First-principles data

## RbNaAsH [P3m1]
DFT-PBEsol results
remark: without LO-TO splitting
maximum zone-center phonon frequency (no LO-TO splitting): 1895 cm^-1

## Mg3ZnSe4 [R-3m], at 5 GPa
mBEEF results
cell volume per atom: 19 Å³ per atom

## MoN [P63/mmc], +1.5% uniaxial strain along [0001], other dimensions held
DFT-PBEsol results
phonon-induced electrical resistivity parallel to the basal plane at 300 K: 12.54 μΩ cm
phonon resistivity ρph parallel to c at T = 300 K: 47.71 μΩ cm
e-ph coupling constant: 0.682
electron mean free path λ (300 K): 4.848 nm

## Cs₂NaRhF₆ [Fm3̄m], (001) biaxial strain, ε = +3%
DFT-r2SCAN results
lowest optical phonon frequency at Γ (imaginary shown as negative): 70.85 cm^-1
relative permittivity εr (electronic contribution, averaged over directions): 2.437
static refractive index n(0) averaged over directions: 1.561
Δn (ne − no): -0.004

## CaYPt₂ [P4/mmm], +1.5% uniaxial strain parallel to [001]
DFT (LDA) results
lowest optical phonon frequency at Γ (imaginary shown as negative): 76.65 cm^-1

## ordered Ba₂Si₀.₇₅Ge₀.₂₅O₄ [Pm]
DFT-HSE06 results
highest zone-center phonon frequency of the computed cell: 931.2 cm^-1
mixing energy relative to Ba₂SiO₄ and Ba₂GeO₄ in the Pnma structure: 2.117 meV/atom

## Nb₃N [R3̄c]
PBEsol+DMFT results
largest paramagnetic-state d-shell local moment at long times: 0.102 μB
largest unscreened (instantaneous) d-shell local moment: 1.706 μB
quasiparticle mass enhancement: 1.115

## ordered Cd₀.₅Hg₀.₂₅Mg₀.₂₅S [Pmm2]
HISS results
lowest optical phonon frequency at Γ (imaginary shown as negative): 37.14 cm^-1

## AuCuGa₂Te₄ [I4̄2m]
r2SCAN+SOC results
formation energy from the elements: -0.3 eV/atom

## Zn₃V₂O₈ [P1̄], 15 GPa
DFT-r2SCAN results
lowest optical phonon frequency at Γ (imaginary shown as negative): -37.05 cm^-1

## BeCd2ZnSe4 [R3m]
DFT-PBEsol results
conduction-band effective mass: 0.09 mₑ

## AgIn2PSe2 [I-4m2]
DFT-r2SCAN results
conduction-band effective mass: 0.05 mₑ

## Zr₄RuCu [Cmmm], (100) biaxial strain, ε = -1%
HISS results
DOS near EF (about ±0.2 eV): 0.484 states/eV per atom
elastic strain energy: 2.701 meV/atom
mean in-plane normal stress in the tension-positive convention: -2.219 GPa

## AuIn2 [Fm-3m]
DFT-r2SCAN results
a-axis lattice constant: 6.574 Å
ρ: 9.971 g/cm^3
mean nearest-neighbour (NN) spacing: 2.847 Å
mean In–neighbor distance (4 nearest neighbors): 2.847 Å
experimental value: a = 6.51 Å (CaF2 type), density = 10.3 g/cm³

## AgPS [Pnma], (001) biaxial strain, ε = +2.4%
DFT-r2SCAN results
theoretical smallest direct gap: 0.367 eV

## Mg2AuCu3 [R-3m]
DFT-PBEsol results
bulk modulus B0: 110 GPa